{"compound": "elemental silicon", "system": "tellurium-indium pair (TeSi–InSi), charge 0, spin 1/2, about C3v symmetry, nucleus: Si with 4 Si at 2.36 Å, 4.27 Å from the atom with the most spin, mean of 3 alike", "method": "hybrid DFT (HSE06)", "remark": "the cell is far too small for this state; rough, as it's sensitive to the k-mesh; the isotropic part lacks core polarization", "weakest principal silicon-29 hyperfine coupling [MHz]": -13.8, "intermediate-magnitude principal value of the ²⁹Si hyperfine tensor [MHz]": -14.0, "silicon-29 hyperfine interaction along the principal axis of strongest coupling [MHz]": -14.1}
{"compound": "titanium disilicide", "space_group": "Cmcm", "system": "interstitial chlorine diffusion, Cl kicks out Si and takes its lattice site en route", "method": "RPBE on rescaled r2SCAN geometries", "remark": "not checked against measurements; one hop wasn't confirmed by a DFT saddle, so a barrier may be higher; reaching this path from the most stable site may cost more", "E_m (3D diffusion, without ZPE) [eV]": 1.32, "3D diffusion barrier with r2SCAN zero-point correction [eV]": 1.29}
{"compound": "sinoite (disilicon dinitride oxide)", "system": "hydrogen-nitrogen pair (H(i)–N(O)), ground-state configuration in each charge state", "method": "HSEsol", "remark": "not checked against measurements", "relaxation volume for q = +1, E_F at the VBM [Å³]": -1.3, "Ω_rel for q = +1 with E_F at the conduction-band minimum [Å³]": 8.1}
{"compound": "niobium monoarsenide", "space_group": "I4_1md", "system": "isolated 1.13 nm thick (112) slab, 10-atomic-layer slab with inequivalent surfaces, ordered O overlayer adsorbed on the Nb-terminated top at a coverage of 3.2 atoms nm⁻², current in the [1-10] direction at 300 K", "method": "RPBE on rescaled r2SCAN geometries", "remark": "not checked against measurements; functionals differ widely on its moments", "ballistic Landauer conductance per unit width at μ − E_F = -0.2 eV [G₀/nm]": 1.15, "ballistic Landauer conductance per unit width at μ − E_F = -0.1 eV [G₀/nm]": 1.32, "ballistic Landauer conductance per unit width at μ − E_F = +0.1 eV [G₀/nm]": 2.03, "ballistic Landauer conductance per unit width at μ − E_F = +0.2 eV [G₀/nm]": 2.83}
{"compound": "MgSiO3 in non-crystalline form", "system": "one H2O molecule, at one cell's bottleneck, in a ring of 1 Mg, 5 Si and 6 O atoms, centred 1.23 Å from the nearest atom of the undisturbed glass, closest contact H to O 1.51 Å", "method": "transition-state theory on r2SCAN+rVV10", "remark": "not checked against measurements; a learned potential made the glass; bonds of the glass change; for the intact gas, which may also react with the glass; one of the path's saddles is unconfirmed, so the barrier may be too low; a lower path may be missing; uncertain by an order of magnitude or more; a real film may be far more permeable", "log₁₀[P/(mol m⁻¹ s⁻¹ Pa⁻¹)] (that cell, dilute gas, 200 °C)": -26.9, "log₁₀[P/(mol m⁻¹ s⁻¹ Pa⁻¹)] (that cell, dilute gas, 400 °C)": -23.7, "log₁₀[P/(mol m⁻¹ s⁻¹ Pa⁻¹)] (that cell, dilute gas, 900 °C)": -20.3}
{"compound": "amorphous In-Ga-Zn oxide (In:Ga:Zn = 2:3:1)", "system": "O atom (bonded to 2 In and 1 Ga; 3.91 Å from the defect) at an O vacancy holding two H (charge +2; as one H on metal and a hydroxyl; the missing O was bonded to 2 In and 2 Ga; nearest metals Ga at 1.9 Å, Ga at 2.4 Å, In at 2.5 Å, In at 3.0 Å and In at 3.4 Å)", "method": "LAK on r2SCAN geometries", "remark": "such values missed their lab check; a learned potential made the glass", "¹⁷O C_Q [MHz]": 4.02}
{"compound": "unsupported (011) thin film of polar orthorhombic HfO2 (space group Pmn21) with a thickness of 5 metal-atom layers", "system": "indexed on a 3.4 × 5.1 × 3.8 Å cell, at -3% biaxial strain, bare, faces named by its polarization as cut", "method": "r2SCAN+rVV10", "remark": "not checked against measurements; the film left that phase as it relaxed, and what it became depends on the search", "cation layer 1 effective coordination number (layers numbered from the +P face)": 6.0, "cation layer 2 effective coordination number (layers numbered from the +P face)": 6.7, "cation layer 3 effective coordination number (layers numbered from the +P face)": 6.7, "cation layer 4 effective coordination number (layers numbered from the +P face)": 6.7, "cation layer 5 effective coordination number (layers numbered from the +P face)": 6.0}
{"compound": "outward hopping of atomic B at the Ru(10-11) facet", "system": "1.5 at./nm² of B, subsurface-to-surface migration between the most stable sites, starting depth up to 2.15 Å", "method": "r2SCAN+rVV10 + harmonic transition-state theory on rescaled rev-vdW-DF2 geometries and vibrations", "remark": "not checked against measurements; a host atom moved far off its site", "log₁₀ rate constant (s⁻¹) at 200 °C": 9.1, "log₁₀ rate constant (s⁻¹) at 300 °C": 9.8, "log₁₀ rate constant (s⁻¹) at 400 °C": 10.3}
{"compound": "CH2NH2/Ti5Si3(0001) with mixed Si/Ti termination", "method": "optB88-vdW//rev-vdW-DF2", "remark": "the same calculation in rev-vdW-DF2 missed its lab check; the program warned about an electronic state", "formation energy referenced to gas-phase CH4, NH3 and H2 [eV]": -0.78}
{"compound": "clean 4H-SiC(11-20) surface", "system": "surface Si atom (bonded to H and 3 C; level with the adsorbate-free surface's top heavy atom) beside reacted SiH4 (split into SiH3 (on C) and H (on Si)), at a coverage of 0.93/nm²", "method": "r2SCAN ΔSCF on r2SCAN+rVV10 geometries", "remark": "its lab check passed, but had no case like this; other products may be lower", "Si 2p3/2 BE (vs. E_vac of the adsorbate-free surface, one-point calibration to experiment) [eV]": 105.38, "E_B(Si 2p3/2) − E_B(substrate Si 2p3/2) [eV]": -0.15, "Si 2p3/2 CLS in the initial-state approximation, relative to the substrate peak [eV]": -0.44, "screening component of the substrate-referenced silicon 2p3/2 binding-energy shift [eV]": 0.29}
{"compound": "thermal ALD of Pt on Pt(111) from Pt(acac)2, then chd", "system": "doses: 10 Pa for 2 s then 100 Pa for 10 s, with 5 s purges, acac: acetylacetonate, chd: 1,3-cyclohexadiene", "method": "a mean-field microkinetic model on rev-vdW-DF2 (worse than guessing on published processes)", "remark": "this model missed its lab check; the model has no sink for the precursor's carbon, so any that stays limits growth; no growth of Pt, with solid C favoured; that may be false, as this functional puts deposition too far uphill", "net GPC (Pt, 200 °C) [atoms/nm²]": 0.00, "net GPC (Pt, 400 °C) [atoms/nm²]": 0.00}
{"compound": "gadolinium- and silicon-doped Pca2_1 Hf0.5Zr0.5O2 with the two dopants on 12.5% and 6.25% of the cation sites respectively and 3.12% of the O sites vacant for charge compensation", "system": "zero stress, single Hf13Zr13Gd4Si2O62 SQS, single domain, axis 1 ∥ long axis, axis 3 ∥ P (fluorite reference)", "method": "r2SCAN+rVV10", "remark": "not checked against measurements; a more distorted form of the stress-free polar phase is lower", "piezoelectric coefficient e33 [C m⁻²]": -1.10, "piezoelectric coefficient e31 [C m⁻²]": -0.91, "piezoelectric coefficient e32 [C m⁻²]": -1.00, "piezoelectric coefficient e15 [C m⁻²]": 0.01, "piezoelectric coefficient e24 [C m⁻²]": 0.60}
{"compound": "aluminium arsenide", "system": "hydrogen-vacancy pair (H(i)–V(As)), charge 0, atom: Al with 3 As at 2.47 to 2.65 Å and 1 Al at 2.95 Å, 2.1 Å from the defect", "method": "HSE06 ΔSCF on r2SCAN geometries", "remark": "such values missed their lab check, which had only other elements; one k-point can split like atoms by about 0.3 eV", "Al 2p XPS chemical shift relative to the defect-free host [eV]": -0.13}
{"compound": "near-interfacial O_i defect in an a-SiO2/a-InGaZnO4 stack", "system": "5.7 Å into the amorphous InGaZnO4 from interface 1, bonded to 1 In + 1 O + 1 Zn at charge +2, bonded to 2 Ga + 1 In + 1 Zn at charge -2, Fermi level at the VBM of amorphous InGaZnO4, against O2 molecules", "method": "hybrid DFT (HSE06)", "remark": "one site in one model; the defect moves or rebonds away from this site; not checked against measurements", "ΔH_f (q = 0) [eV]": 1.29, "ΔH_f (q = -1) [eV]": 3.73}
{"compound": "MoSi2", "space_group": "I4/mmm", "system": "randomly placed Mo atoms on Si sites, 12.2 per 100 lattice sites, or 18% of the Si sites, begun with parallel moments", "method": "DFT (PBEsol)", "remark": "a cell changed shape, which a film might not allow; relaxed without spin", "shortest Mo–Mo distance [angstrom]": 2.39, "shortest Mo–Si distance [angstrom]": 2.43, "shortest Si–Si distance [angstrom]": 2.49}
{"compound": "the aqueous cleavage of the Al-N bond of AlCl2(H2O)-NHAl(OH)2(H2O) (a cluster model of AlN) by HF2⁻", "system": "3 further explicit waters, etchant at 1 mol/L, a path on which the metal first binds the new group", "method": "LC-ωPBE-D3(BJ)/SMD//B3LYP-D4", "remark": "this method missed its lab check; the change with temperature is unreliable; the metal has fewer neighbors than in many solids, so may react far more easily than its film; the metal may hold too few waters; ωB97M-V's barriers on metals are below measured ones; forms with a further bridge, which can be much lower, were left out", "log10 of the pseudo-first-order Eyring rate constant per bond in s⁻¹ at 80 °C and 1 mol/L etchant": 5.3}
{"compound": "reaction Cu(dmap)2* + H* → Cu(dmap)* + Hdmap* on Al/Cu-terminated θ-CuAl2(101)", "system": "Hdmap: 1-dimethylamino-2-propanol, dmap: 1-dimethylamino-2-propoxide", "method": "harmonic transition-state theory on r2SCAN+rVV10//rev-vdW-DF2", "remark": "the same calculation in rev-vdW-DF2 missed its lab check on barriers; a bond is so stretched that an adsorbate may be little more than its pieces; the barrier may be far too high, as the path may not begin at the reactant's lowest pose; only an estimate, as no saddle converged", "log10 k_fwd (s⁻¹ per site, unit coverages) at 200 °C": 4.7, "log10 k_fwd (s⁻¹ per site, unit coverages) at 300 °C": 6.1, "log10 k_fwd (s⁻¹ per site, unit coverages) at 400 °C": 7.1}
{"compound": "third intermediate in the aqueous cleavage of the Zr-O bond of Zr(OSiH3)2(OH)-OSiH3 (a cluster model of a silicate of Zr) by H2O2 (keeping its O-O bond)", "system": "3 further explicit waters, etchant at 1 mol/L, a path on which the metal first binds the new group; at this point: with the bond whole and a new group other than water on the metal", "method": "ωB97M-V/SMD//B3LYP-D4", "WBI of the Zr–O bond to the leaving group": 0.28, "IAO atomic charge at the Zr centre [e]": 1.65, "IAO partial charge of the leaving oxygen atom [e]": -0.85}
{"compound": "unsupported (001) nanosheet comprising 6 cationic layers of antipolar Pbca-HfO2", "system": "Miller indices referred to the 10.0 × 5.2 × 5.0 Å cell, unpassivated, 1 Al_Hf + 1 H_i per 52 Å² surface cell, dopants in the second cation layer", "method": "r2SCAN on r2SCAN+rVV10 geometries", "remark": "not checked against measurements; includes a lasting rearrangement of the host; includes a move of the H to the surface", "E_sol (from α-Al2O3 and H2O, releasing m-HfO2) [eV per Al]": -0.669, "ΔE_vac(doped) − ΔE_vac(undoped) with ΔE_vac taken as dopant-side face minus far face [eV]": -1.01}
{"compound": "clean GaN (10-10)", "system": "reaction NH3(g) → NH2* + H* (dissociative adsorption; NH2 goes to the B atom and H to the N atom) at two bonded surface atoms (bare B and bare N), 1.32 nm² slab cell", "method": "ωB97M-V//r2SCAN+rVV10", "remark": "r2SCAN+rVV10 missed its lab check on barriers; a higher saddle may lie on the way; the adsorbed state is at another site", "E_a from the adsorbed state [eV]": 1.89}
{"compound": "Cs single atom + V_Se(top) + V_Se(bottom), nearest pair, in free-standing 1T-PtSe2 monolayer", "method": "RPBE on r2SCAN+rVV10 geometries", "remark": "the same calculation in r2SCAN+rVV10 missed its lab check", "E_b at the lowest-energy site, relative to the free atom (positive = bound) [eV]": 2.53, "energy at the penetration transition state, referenced to the free atom [eV]": 1.25, "energy at the most stable site relative to an adatom on the pristine sheet [eV]": -0.98, "transition-state energy for passing through the sheet, relative to an adatom on the pristine sheet [eV]": 2.80}
{"compound": "freestanding 1T-HfS2 monolayer with one Cr adatom", "method": "hybrid DFT (HSE06)", "remark": "not checked against measurements", "binding energy of the free neutral atom to the sheet (positive if bound) [eV]": 1.79}
{"compound": "the reaction Rh(C2H4)2(acac)* + O* → Rh(CH3C(O)CHC(CH2)O)(C2H4)2* + OH* on Rh(111) precovered with 7.6 O per nm²", "system": "1.57 nm² cell, acac: acetylacetonate", "method": "harmonic transition-state theory on rev-vdW-DF2", "remark": "this method missed its lab check on clean surfaces' barriers; the layer has a lower arrangement that the search missed; the layer rearranges into a higher form than its reference, and a lower one may exist; the search may have missed a lower arrangement of the layer; may be too fast, as any rise to the separated fragments isn't counted", "log10 k_fwd (s⁻¹ per site, unit coverages) at 200 °C": 0.0, "log10 k_fwd (s⁻¹ per site, unit coverages) at 300 °C": 2.0, "log10 k_fwd (s⁻¹ per site, unit coverages) at 400 °C": 3.4}
{"compound": "theta-aluminium oxide", "system": "silicon-magnesium pair (SiAl–MgAl), charge -1, spin 1/2, on the Al site with 4 O at a mean 1.77 Å and the Al site with 6 O at a mean 1.93 Å, about C1 symmetry, nucleus: Si with 4 O at 1.68 to 1.77 Å, part of the defect and with the most spin", "method": "hybrid DFT (HSE06)", "remark": "this charge is never the stable one; the isotropic part lacks core polarization", "Si-29 contact hyperfine constant [MHz]": -666, "²⁹Si anisotropic hyperfine parameter b (with A∥ = a + 2b) [MHz]": -36.5}